Calculated properties

Task: estimate the optB88-vdW on rev-vdW-DF2 geometries result for an ordered monolayer of the phosphonic acid C11H23O3P (R-PO(OH)2 → RPO3H* + ½ H2, R = undec-10-enyl) on unmodified platinum (111) (surface density 4.28 molecules per nm², 2 in each cell) (remark: not checked against measurements; noisy by about 0.05 eV).
Answer: work function of the unfunctionalized surface 6.00 eV

Q: What does DFT (r2SCAN) give for Mg on the Ga site adjacent to Si on the Ga site (MgGa–SiGa) in zinc blende gallium(III) phosphide (charge 0, Cs symmetry, local vibrational mode: the 2nd highest of 4 found about its light atoms)?
A: The wave number within the harmonic approximation is 458 1/cm, the harmonic vibrational frequency (64-site supercell, single k-point) is 454 1/cm and the wavenumber ν̃ in the harmonic approximation (Si-30 replacing Si-28 on the defect's Si site) is 450 1/cm.

Q: What does B2GP-PLYP-D3(BJ)//ωB97X-D3(BJ) give for the gas-phase dissociation SeMe(NHtBu) → Se(NHtBu) + CH3 (remark: not checked against measurements)?
A: The bond dissociation energy at 0 K is 2.17 eV.

Task: estimate the hybrid DFT (HSE06) result for interstitial H (charge 0; as H on metal; nearest metals Zn at 1.7 Å, Zn at 1.9 Å, Ga at 2.9 Å, Zn at 3.6 Å and Ga at 3.7 Å) in amorphous gallium-zinc oxide (1:2 Ga:Zn) (remark: not checked against measurements; a learned potential made the glass; the structure isn't a minimum in HSE06).
Answer: −U/2 with U = E(q+1) + E(q−1) − 2E(q), positive if this form is never stable, counting only the hydride at -1 2.10 eV

Q: What does collision-limit rate theory on CCSD(T)//ωB97X-D3(BJ) give for the vapor-phase ligand metathesis of NbI5 with Al(CH3)2Cl giving NbClI4 and Al(CH3)2I (remark: not checked against measurements; no saddle was found, and the real rate may be far lower; one step's saddle wasn't found in DFT)?
A: The upper bound on log10 k_HPL at 100 °C (k in cm³/molecule/s) is -10.7, the upper bound on log10 k_HPL at 200 °C (k in cm³/molecule/s) is -10.4, the upper bound on log10 k_HPL at 300 °C (k in cm³/molecule/s) is -10.1 and the upper bound on log10 k_HPL at 400 °C (k in cm³/molecule/s) is -10.0.

Task: estimate the DFT (r2SCAN) result for a near-interface Ga dangling bond (3 × N back bonds) with NH2 added, Si3N4 on polar Al0.25Ga0.75N faces (0.6 Å deep in Al0.25Ga0.75N, measured from interface 1, its cation face (0001) adjoining Si3N4) (remark: one site in one model; the site was built around H, so may be tight; a lower structure may be missing; the passivant also bonds to other atoms; its depth differs with its charge; not checked against measurements).
Answer: passivation energy with atoms taken from or released to N2 and H2 molecules, EF at mid-gap of Al0.25Ga0.75N (negative exothermic) -2.40 eV and ΔE_pass for NH3 → 1/2 H2 passivation (exothermic < 0), EF at midgap of Al0.25Ga0.75N -1.41 eV

Task: estimate the RPBE on r²SCAN geometries result for interstitial Na in Nb4N3 [I4/mmm] (remark: not checked against measurements).
Answer: solution energy of Na relative to bulk Na 7.52 eV

Q: What does HSE06 on r²SCAN geometries (VASP) give for O substituting for N at an intrinsic stacking fault (ISF) on (111) in cubic aluminum nitride [F-43m] (q = +1, with respect to the same defect in the bulk on the polar fault's low-energy side) (remark: not checked against measurements; uncertain by about 0.02 eV from the potential step across the fault)?
A: The relative defect energy ΔE at a hexagonal (h) site 0.3 Å from the fault mid-plane towards the anion-polar face is 0.318 eV, the segregation energy in a hexagonally stacked layer 2.2 Å from the fault centre towards the cation face is 0.069 eV and the site energy ΔE in a cubic stacking environment, 4.7 Å from the centre of the planar defect towards the cation-terminated face is -0.004 eV.

Q: What does PBEsol ΔSCF on r²SCAN+rVV10 geometries give for a C atom (in a molecule with no bond to the surface; bonded to 3 H and Pt; one of 3 alike) of intact adsorbed Pt(MeCp)Me3 on pristine NiAl (110) facet (adsorbed at a surface density of 1.08 × 10¹⁴ per cm²) (remark: its lab check passed, but had no case like this; the hole is probably overscreened in this small cell; a charge-transfer final state, so the main line may lie higher)?
A: The EB(C 1s) (EF = 0, calibrated to one experimental line) is 284.12 eV.

Q: What does harmonic transition-state theory on r²SCAN+rVV10//rev-vdW-DF2 give for the surface reaction Si2H6(ads) → 2 SiH3(ads) on Si-terminated tetragonal MoSi2(112) with 5.6 I per nm² coadsorbed (lateral cell area: 1.24 nm²) (remark: the same calculation in rev-vdW-DF2 missed its lab check on clean surfaces' barriers; the barrier may be far too high, as the path may not begin at the reactant's lowest pose; the surface itself rearranges; the layer rearranges into a higher form than its reference, and a lower one may exist; the search may have missed a lower arrangement of the layer)?
A: The log10 of the reactive uptake coefficient at 300 °C, excluding site blocking by the layer is -17.2.

Task: estimate the HSE06 on r²SCAN geometries result for an O atom (bonded to 1 Ga and 3 Zn at 1.93 to 2.16 Å) in amorphous gallium-zinc oxide (1:5 Ga:Zn) (quenched structure 6, no defects) (remark: such values missed their lab check; a learned potential made the glass; the sign means little, as η is near 1).
Answer: C_Q(¹⁷O) 4.13 MHz

Task: estimate the DFT (r2SCAN) result for O_i near the a-Al2O3/bixbyite In2O3(001) interface (0.0 Å into the amorphous Al2O3 from interface 2, bonded to 1 Al + 1 In + 1 O at charge +2, bonded to 4 In at charge -2) (remark: one site in one model; the glass itself may hold the carrier; not converged with the cell's size; the same calculation in HSE06 missed its lab check).
Answer: ε(+2/0) above EV of bixbyite In2O3 0.60 eV

Q: What does hybrid DFT (HSE06) give for Al on the Zr site adjacent to Cl on the O site (AlZr–ClO) in m-zirconium oxide (charge -1, spin 1/2, on the O site with 3 Zr at a mean 2.09 Å, about C1 symmetry, nucleus: Al with 5 O at 1.82 to 2.03 Å and 1 Cl at 2.33 Å, part of the defect, 4.64 Å from the atom with the most spin) (remark: the sign means little, as η is near 1)?
A: The ²⁷Al nuclear quadrupole coupling constant (NQCC) is -4.07 MHz and the η_EFG is 0.98.

Q: What does HISS give for S on the C site adjacent to a H interstitial (S(C)–H(i)) in 4H-silicon carbide [P63mc] (at a cubic (k) C lattice site, total spin moment 0 μB in the +3 charge state and 1 μB in the +2 charge state) (remark: a lower electronic state was found; it has rearranged away from the named sites; one charge is never the lowest (negative U); the pair isn't bound at some charges; from an extrapolated curve; such values missed their lab check)?
A: The Franck–Condon shift dFC in charge state +2, from the geometry of charge state +3 is 1.40 eV.

Task: estimate the HSE06 ΔSCF on r²SCAN geometries result for In on the Ga site adjacent to a Be interstitial (In(Ga)–Be(i)) in wurtzite gallium(III) nitride [P63mc] (charge +2, atom: N with 1 Be at 1.63 Å, 3 Ga at 2.02 to 2.03 Å and 1 In at 2.21 Å, 1.6 Å from the defect) (remark: such values missed their lab check).
Answer: N 1s core-level shift relative to the perfect crystal 1.32 eV

Task: estimate the harmonic transition-state theory on RPBE//rev-vdW-DF2 result for Co(CH2CHCH2)(CO)3_ad → Co(CH2CHCH2)(CO)2_ad + CO_ad on Cl-precovered CoSi2(111) (Si-term., 8.1 Cl_ad/nm²) (lateral cell area: 1.49 nm²) (remark: the layer rearranges into a higher form than its reference, and a lower one may exist; the barrier may be far too high, as the top wasn't joined to the reactant; any barrier to entering the layer is left out; no saddle, as the path falls straight to the products; may be too fast, as any rise to the separated fragments isn't counted).
Answer: log10 of the reactive uptake coefficient at 300 °C, excluding site blocking by the layer -17.0

Q: What does transition-state theory with Eckart tunneling on PW6B95-D3(BJ)//ωB97X-D3(BJ) give for the vapor-phase ligand metathesis of TaH(CH3)2Cl2 with AlH3 giving TaH2(CH3)Cl2 and AlH2(CH3) (remark: not checked against measurements; overstated, as the saddle lies below the reactants)?
A: The common logarithm of the high-pressure limiting rate coefficient in cm³ molecule⁻¹ s⁻¹ at 100 °C is -9.6, the common logarithm of the high-pressure limiting rate coefficient in cm³ molecule⁻¹ s⁻¹ at 200 °C is -10.1, the common logarithm of the high-pressure limiting rate coefficient in cm³ molecule⁻¹ s⁻¹ at 300 °C is -10.7 and the common logarithm of the high-pressure limiting rate coefficient in cm³ molecule⁻¹ s⁻¹ at 400 °C is -11.1.

Task: estimate the rev-vdW-DF2 result for the band of the Si-H stretch of SiH bonded to three Si (5 modes per cell) at the reacting site before the step Si-H* + MoOCl4 → Si-MoOCl3* + HCl on H-terminated Si(100)-(2×1) (one H per dimer atom) (A_cell = 1.2 nm²).
Answer: intensity-weighted ⟨ν̃_harm⟩ 2082 1/cm

Task: estimate the r²SCAN-D4//ωB97X-D3(BJ) result for gaseous Hf(NMe2)3(O2CH) (name: tris(dimethylamido)(formato)hafnium) (remark: not checked against measurements; the ion is at best metastable).
Answer: adiabatic electron affinity 0.00 eV and vertical detachment energy of the anion 1.55 eV

Task: estimate the HSE06 on r²SCAN geometries result for an O atom (bonded to 1 In and 2 Ga; 2.83 Å from the defect) at an O vacancy (charge 0; the missing O was bonded to 3 Ga; nearest metals Ga at 1.4 Å, Ga at 1.7 Å, Ga at 2.4 Å, Ga at 3.5 Å and In at 3.6 Å) in amorphous 1:4:1 indium-gallium-zinc oxide (remark: such values missed their lab check; a learned potential made the glass).
Answer: C_Q(¹⁷O) 4.63 MHz

Q: What does r²SCAN+rVV10 on rev-vdW-DF2 geometries give for an ordered monolayer of the sulfonic acid C10H5F17O3S (R-SO3H → RSO3* + ½ H2, R = 1H,1H,2H,2H-perfluorodecyl) on unmodified molybdenum (110) (surface density 2.86 molecules per nm², 1 in each cell) (remark: this kind of calculation missed its lab check; such changes were mostly too negative)?
A: The change in work function after coating (Δφ) is -1.68 eV.

Q: What does r²SCAN+rVV10 give for an unsupported ultrathin film of alpha-phase Al2O3 (corundum, R-3c) consisting of 7 cation layers parallel to (0001) (indexed on a 4.8 × 4.8 × 13.0 Å cell, 2×2 supercell, clean, 1 Sc substituting for Al per 78 Å² cell in the second cation layer) (remark: not checked against measurements)?
A: The dopant-induced mean bond-vector change of cation layer 7 (layers counted from the face near the dopants) is 0.00 Å.

Task: estimate the DFT-PBEsol result for the band of the bend of SH bonded to three Zn (the higher in wavenumber of 2 such; one mode per cell) at the reacting site before the step S-H* + HfCl4 → S-HfCl3* + HCl on ZB ZnS(110) at a coverage of 1 H2S per top-layer Zn (2/3 as H2S*, 1/3 as SH* + H*) (A_cell = 1.2 nm²) (remark: not checked against measurements; rough, from few k-points).
Answer: per-cell infrared absorption intensity summed over x and y in the surface plane 2.4 km/mol

Task: estimate the r²SCAN ΔSCF result for Hf on the Si site adjacent to Si on the N site (HfSi–SiN) in β-silicon nitride (charge +3, on the N site with 3 Si at 1.73 to 1.74 Å, atom: Si with 3 N at 1.72 to 1.81 Å, 1.7 Å from the defect) (remark: such values missed their lab check; the frozen core may make Si's shifts 10 to 20% too large).
Answer: Si 2p core-level shift relative to the perfect crystal 0.16 eV, Si 2p BE shift due to initial-state effects, relative to the perfect lattice 0.68 eV and screening contribution to the Si 2p binding-energy shift with respect to the pristine crystal -0.52 eV

Q: What does B2GP-PLYP-D3(BJ)//ωB97X-D3(BJ) give for gaseous V(vinyl)Cl3 (name: trichloro(vinyl)vanadium) (remark: not checked against measurements; this method's vertical and adiabatic electronic energies are in an impossible order, so at least one is poor)?
A: The VIE is 8.16 eV and the adiabatic ionization potential with rearrangement of the cation is 8.78 eV.

Q: What does LAK on r²SCAN geometries give for 3C-SiC:O (F-43m, 1.56% of Si sites, [O] = 7.6×10²⁰ cm⁻³) (non-SOC calculation, ordered array of charge-neutral dopants, local symmetry C2v, undoped lattice constants from r2SCAN) (remark: not checked against measurements)?
A: The O contribution to the conduction band minimum is 0.8 % and the exchange splitting of the conduction band minimum (minority minus majority spin) is -0.007 eV.

Task: estimate the RPBE + transition-state theory with a kT/h prefactor result for a Ga dangling bond back-bonded to three N atoms near the Al2O3/Al0.25Ga0.75N(0001) interface (0.9 Å into the Al0.25Ga0.75N from interface 1, the Ga face, (0001), of Al0.25Ga0.75N against Al2O3, total charge 0, reaction: among the atoms of Ga-F + H2O, a step that breaks Ga-F, O-Al, Al-F and O-H and forms O-H, Al-O and Al-F) (remark: one path at one site in one model; a more direct path may be much lower; the reactants have a lower arrangement; not checked against measurements).
Answer: common logarithm of the forward rate coefficient in s⁻¹, with zero-point correction, at 125 °C 2.2 and common logarithm of the forward rate coefficient in s⁻¹, with zero-point correction, at 400 °C 6.8

Q: What does DFT (r2SCAN) give for Sb-substituted 4H-SiC (P63mc, dopant concentration 3.8×10²⁰ cm⁻³, 0.781% of C positions) (periodic charge-neutral dopants, site bordering 4 Si (h), lattice of the undoped crystal from r2SCAN, site point group 3m) (remark: not checked against measurements; another form is close in energy, and other methods may prefer it)?
A: The Δc/c upon cell relaxation is 0.307 %, the eigenstrain perpendicular to the c axis is 0.281 %, the linear lattice strain per unit dopant concentration is 7.67 Å³ and the calculated strain-induced band-gap shift (dopant lattice strain only) is -0.001 eV.

Q: What does DFT (r2SCAN) give for polar o-HfO2 with 3.12% of the cations replaced by Be and 1.56% of the O sites left vacant as compensation (film orientation (111), biaxial strain -2%, one Hf31BeO63 SQS, switching path: uniform, via tetragonal) (remark: not checked against measurements; the tetragonal structure is distorted)?
A: The barrier height for polarization switching is 48.9 meV per formula unit, the E_reversed − E_initial (dopants fixed in place) is -2.8 meV per formula unit and the spontaneous polarization Ps (half the switched charge along c) is 51.7 μC/cm2.

Task: estimate the r²SCAN on r²SCAN+rVV10 geometries result for a C atom (in C2H5O; bonded to 3 H and C) of reacted EtOH (split into C2H5O (on Ta) and H (on Ta)) on bare θ-TaN(0001), ending in Ta (coverage 1.12 per nm²) (remark: the surface is metastable, as it has a lower form; other products may be lower).
Answer: atoms-in-molecules (AIM) charge on C in the ground state -0.03 e, Bader charge on C in the core-hole state, including the charge of the hole -1.17 e and increase in the adsorbate's Bader electron population with the core hole (an overestimate of the charge transfer) 0.33

Q: What does r²SCAN ΔSCF give for an O atom (of a hydroxyl; neighbours Zn at 1.99 Å (which has 4 O), Zn at 2.00 Å (4 O), Zn at 2.15 Å (4 O); H at 0.987 Å; 0.99 Å from the defect) at interstitial H (charge +1; as a hydroxyl; nearest metals Zn at 2.3 Å, Zn at 2.5 Å, Zn at 2.5 Å, In at 2.6 Å and Zn at 2.7 Å) in amorphous In-Zn oxide (In:Zn = 1:2) (remark: a learned potential made the glass; without the cell's charged background, about 0.2 eV higher per unit of positive charge)?
A: The O 1s BE shift vs. mean O BE of the defect-free film is 1.14 eV.

Task: estimate the PBEsol ΔSCF on r²SCAN+rVV10 geometries result for a C atom (bonded to O and 2 C; one of 2 alike) of intact adsorbed acetylacetone (enol) on monoclinic HfO2(001) after fluorination, with 7.6 F atoms/nm² in bridge sites (adsorbed at a surface density of 0.95 × 10¹⁴ per cm²) (remark: not checked against measurements; one of several forms of this termination; the surface is metastable, as it has a lower form; less sure, as electrons probably drifted into a level that the hole pulls down).
Answer: C 1s core-level shift (CLS) vs. C bonded to O and 2 C in gas-phase Hacac (C–O 1.25 Å, C–C 1.43–1.50 Å) 0.56 eV